Calculated properties

Within rVV10, a 2D slab of Bi1 H1 O6 Se2 in No. 9 (1L nanosheet) (remark: doubtful) is found to have an electron affinity of 2.56 eV.